{"compound": "AlFeRhTi", "space_group": "F4̄3m", "system": "(111) slab, terminated by Ti over Rh, from the bulk band edges", "method": "r2SCAN", "ionisation energy [eV]": 3.2}
{"compound": "SrCaCrF7", "space_group": "Pnma", "system": "(100) surface, ending in F over CaF4, from the bulk band edges", "method": "HSE06", "ionisation energy [eV]": 8.6}